First-principles data

formula & symmetry & theory & formation energy [eV/atom] & experimental value \\
\hline
TiReFeCo & P4mm & LDA & -0.09 & - \\
Pb$_{2}$SO$_{5}$ & C2/m, monoclinic & PW91 & -1.30 & formation enthalpy = -1182 kJ/mol (lanarkite, 298 K) \\
B2 WTa & - & PET-OMat-S (machine-learned potential) & -0.09 & - \\
CuPt-ordered Ga$_{2}$PAs & - & PBE & -0.38 & - \\